DFT results

compound	system	method	shortest bond length Ir-Ir [Å]	longest bond length Ir-Ir [Å]	bond length Ir-S (to the adsorbate) [Å]
bare Ir(111)	surface Ir atom (bonded to 9 Ir, and to S of the adsorbate; 0.1 Å above the adsorbate-free surface's top heavy atom; one of 3 alike) beside adsorbed atomic S, coverage 0.98 per nm²	r2SCAN+rVV10	2.68	2.79	2.29